First-principles data

[HISS] interstitial hydrogen near the 4H-SiC(1-100)/SiO2 interface, on the a-SiO2 side, 0.9 Å from interface 1, bonds to O: 1 at charge +1, 1 at charge -1 (remark: one site in one model; shallow levels aren't counted; the H stays a proton, with its electrons on the stack's own atoms): favoured charge state with the Fermi energy at the 4H-SiC VBM = 1 e, equilibrium defect charge with EF aligned to the bottom of the conduction band of 4H-SiC = -1 e
[ωB97M(2) with measured sublimation enthalpies] reaction Ru(CH2CHCHCH2)(PhEt)(g) + 16 CH3CH(CH3)OH(g) → Ru(s) + 16 CH3C(CH3)O(g) + 12 CH4(g), PhEt: ethylbenzene (remark: the same calculation in ωB97M-V missed its lab check): ΔHr at 298 K = -1.70 eV
[DFT (r2SCAN)] amorphous In-Ga-Zn oxide (In:Ga:Zn = 4:2:3), O atom (of a hydroxyl; neighbours Ga at 1.95 Å (which has 4 O), Zn at 2.02 Å (4 O), Zn at 2.25 Å (5 O); H at 0.979 Å; 0.98 Å from the defect) at interstitial H (charge -1; as a hydroxyl; nearest metals Ga at 2.3 Å, Zn at 2.5 Å, Zn at 2.5 Å, Zn at 2.5 Å and Ga at 2.6 Å) (remark: such values missed their lab check; a learned potential made the glass; it may ionize in a larger cell; metals trap two of the electrons, and in HSE06 such forms are almost never as stable as charge +1; the sign means little, as η is near 1): ¹⁷O quadrupole coupling C_Q (eQV_zz/h) = 4.68 MHz, asymmetry ηQ of the quadrupole coupling tensor = 0.84
[RPBE//rev-vdW-DF2] dissociation of adsorbed CH3OH into adsorbed CH3O and an adsorbed H atom on Si-terminated PtSi(011) (axes b < a < c) (remark: not checked against measurements): reaction energy with each species adsorbed separately = -1.54 eV